Calculated properties

Sc<sub>3</sub>MgN (No. 6); r2SCAN; per-atom electron population of the occupied Sc(3d) states 1.8; scandium 3d band centre (filled states only, Fermi level at zero) -1.58 eV; per-atom electron population of the occupied N(2p) states 4.2; nitrogen 2p band centre (filled states only, Fermi level at zero) -4.28 eV
BaCuO<sub>2</sub>Br (No. 63); r2SCAN; per-atom electron population of the occupied Br(4p) states 5.8; Br 4p-band center vs. VBM (occupied states) -1.35 eV
SrMgNiH<sub>4</sub> (No. 198); r2SCAN; per-atom electron population of the occupied Ni(3d) states 9.1; Ni 3d-band center vs. VBM (occupied states) -1.24 eV; per-atom electron population of the occupied H(1s) states 1.5; H 1s-band center vs. VBM (occupied states) -4.68 eV
Pd<sub>3</sub>Bi<sub>2</sub>Se<sub>2</sub> (No. 199); r2SCAN; per-atom electron population of the occupied Se(4p) states 4.4; selenium 4p band centre (filled states only, Fermi level at zero) -3.62 eV
ZnSnP<sub>14</sub> (No. 62); r2SCAN; per-atom electron population of the occupied Zn(3d) states 10; Zn 3d-band center vs. VBM (occupied states) -6.98 eV; per-atom electron population of the occupied Sn(5s) states 1.8; Sn 5s-band center vs. VBM (occupied states) -5.44 eV; per-atom electron population of the occupied Sn(5p) states 1.9; Sn 5p-band center vs. VBM (occupied states) -2.94 eV
Rb<sub>2</sub>SnH<sub>4</sub> (No. 11); r2SCAN; per-atom electron population of the occupied H(1s) states 1.3; H 1s-band center vs. VBM (occupied states) -2.55 eV
Ca<sub>3</sub>Ir<sub>4</sub>Ge<sub>4</sub> (No. 217); r2SCAN; per-atom electron population of the occupied Ir(5d) states 8.2; iridium 5d band centre (filled states only, Fermi level at zero) -3.05 eV; per-atom electron population of the occupied Ge(4s) states 1.5; germanium 4s band centre (filled states only, Fermi level at zero) -9.30 eV; per-atom electron population of the occupied Ge(4p) states 3.1; germanium 4p band centre (filled states only, Fermi level at zero) -3.60 eV
RhNpO<sub>4</sub> (No. 109); r2SCAN+U; per-atom electron population of the occupied Rh(4d) states 7.2; Rh 4d-band center vs. VBM (occupied states) -2.42 eV; per-atom electron population of the occupied Np(6d) states 1.5; Np 6d-band center vs. VBM (occupied states) -4.75 eV; per-atom electron population of the occupied Np(5f) states 3.7; Np 5f-band center vs. VBM (occupied states) -1.65 eV
Sr<sub>6</sub>Sb<sub>2</sub>AsSe (No. 14); r2SCAN+rVV10; per-atom electron population of the occupied As(4p) states 5.0; arsenic 4p band centre (filled states only, Fermi level at zero) -2.26 eV; per-atom electron population of the occupied Se(4p) states 5.4; selenium 4p band centre (filled states only, Fermi level at zero) -4.08 eV
TlPdNpTe<sub>3</sub> (No. 11); r2SCAN+rVV10; per-atom electron population of the occupied Tl(6s) states 1.9; thallium 6s band centre (filled states only, Fermi level at zero) -4.96 eV; per-atom electron population of the occupied Tl(6p) states 1.1; per-atom electron population of the occupied Pd(4d) states 9.3; palladium 4d band centre (filled states only, Fermi level at zero) -2.87 eV; per-atom electron population of the occupied Np(6d) states 2.4
Co<sub>3</sub>Mn<sub>3</sub>V<sub>2</sub>O<sub>16</sub> (No. 1); r2SCAN+U; per-atom electron population of the occupied Co(3d) states 7.1; Co 3d-band center vs. VBM (occupied states) -2.57 eV; per-atom electron population of the occupied Mn(3d) states 4.8; Mn 3d-band center vs. VBM (occupied states) -3.95 eV; per-atom electron population of the occupied V(3d) states 2.8; V 3d-band center vs. VBM (occupied states) -3.88 eV
VSe2O6 (P4cc); r2SCAN+U; per-atom electron population of the occupied V(3d) states 3.0; V 3d-band center vs. VBM (occupied states) -3.24 eV; per-atom electron population of the occupied Se(4p) states 2.0; Se 4p-band center vs. VBM (occupied states) -5.93 eV; per-atom electron population of the occupied O(2p) states 4.7; O 2p-band center vs. VBM (occupied states) -3.83 eV
Ba<sub>2</sub>Ni(PO<sub>4</sub>)<sub>2</sub> (No. 14); r2SCAN+U; per-atom electron population of the occupied O(2p) states 5.2; O 2p-band center vs. VBM (occupied states) -2.59 eV
NiSnS (No. 29); r2SCAN; per-atom electron population of the occupied Ni(3d) states 8.8; nickel 3d band centre (filled states only, Fermi level at zero) -2.14 eV; per-atom electron population of the occupied Sn(5s) states 1.5; tin 5s band centre (filled states only, Fermi level at zero) -7.17 eV; per-atom electron population of the occupied Sn(5p) states 2.4; per-atom electron population of the occupied S(3p) states 4.6
Cs4PbGe3Cl12 (Im-3m); r2SCAN+rVV10; per-atom electron population of the occupied Cs(5p) states 6.0; Cs 5p-band center vs. VBM (occupied states) -8.65 eV; per-atom electron population of the occupied Pb(6s) states 1.9; Pb 6s-band center vs. VBM (occupied states) -7.70 eV; per-atom electron population of the occupied Pb(6p) states 1.4; per-atom electron population of the occupied Ge(4s) states 1.9
SrWO<sub>4</sub> (No. 36); r2SCAN; per-atom electron population of the occupied W(5d) states 3.1; W 5d-band center vs. VBM (occupied states) -4.22 eV; per-atom electron population of the occupied O(2p) states 4.9; O 2p-band center vs. VBM (occupied states) -2.28 eV
Cu<sub>3</sub>Mg<sub>2</sub>SbO<sub>6</sub> (No. 167); r2SCAN; per-atom electron population of the occupied Cu(3d) states 9.6; Cu 3d-band center vs. VBM (occupied states) -1.43 eV; per-atom electron population of the occupied Sb(5s) states 0.7; Sb 5s-band center vs. VBM (occupied states) -9.89 eV; per-atom electron population of the occupied Sb(5p) states 1.1; Sb 5p-band center vs. VBM (occupied states) -6.73 eV
MgFe<sub>6</sub>Ge<sub>4</sub> (No. 166); r2SCAN; per-atom electron population of the occupied Fe(3d) states 6.8; iron 3d band centre (filled states only, Fermi level at zero) -2.99 eV; per-atom electron population of the occupied Ge(4s) states 1.5; germanium 4s band centre (filled states only, Fermi level at zero) -9.68 eV; per-atom electron population of the occupied Ge(4p) states 3.4; germanium 4p band centre (filled states only, Fermi level at zero) -4.24 eV
VMoP<sub>2</sub> (No. 164); r2SCAN; per-atom electron population of the occupied V(3d) states 4.1; vanadium 3d band centre (filled states only, Fermi level at zero) -2.37 eV; per-atom electron population of the occupied Mo(4d) states 5.5; molybdenum 4d band centre (filled states only, Fermi level at zero) -3.28 eV; per-atom electron population of the occupied P(3p) states 3.5; phosphorus 3p band centre (filled states only, Fermi level at zero) -4.59 eV
C14H8Ag2N8 (P-1); r2SCAN+rVV10; per-atom electron population of the occupied H(1s) states 0.7; H 1s-band center vs. VBM (occupied states) -6.43 eV
ScIr4ZnGa2 (P4/mmm); r2SCAN; per-atom electron population of the occupied Sc(3d) states 1.9; scandium 3d band centre (filled states only, Fermi level at zero) -3.24 eV; per-atom electron population of the occupied Ir(5d) states 8.2; iridium 5d band centre (filled states only, Fermi level at zero) -2.99 eV; per-atom electron population of the occupied Zn(3d) states 9.9; zinc 3d band centre (filled states only, Fermi level at zero) -7.32 eV
C<sub>15</sub>H<sub>7</sub>NO<sub>3</sub> (No. 4); r2SCAN+rVV10; per-atom electron population of the occupied C(2p) states 2.6; C 2p-band center vs. VBM (occupied states) -5.01 eV; per-atom electron population of the occupied H(1s) states 0.7; H 1s-band center vs. VBM (occupied states) -5.97 eV; per-atom electron population of the occupied O(2p) states 4.6; O 2p-band center vs. VBM (occupied states) -3.35 eV
TaNi<sub>2</sub>Ru (No. 139); r2SCAN; per-atom electron population of the occupied Ta(5d) states 4.0; tantalum 5d band centre (filled states only, Fermi level at zero) -3.33 eV; per-atom electron population of the occupied Ni(3d) states 8.7; nickel 3d band centre (filled states only, Fermi level at zero) -2.28 eV; per-atom electron population of the occupied Ru(4d) states 7.4; ruthenium 4d band centre (filled states only, Fermi level at zero) -3.00 eV
C<sub>3</sub>H<sub>13</sub>CaO<sub>11</sub>P (No. 4); r2SCAN+rVV10; per-atom electron population of the occupied H(1s) states 0.4; H 1s-band center vs. VBM (occupied states) -6.17 eV; per-atom electron population of the occupied C(2p) states 2.4; C 2p-band center vs. VBM (occupied states) -5.36 eV; per-atom electron population of the occupied P(3p) states 1.1; P 3p-band center vs. VBM (occupied states) -5.20 eV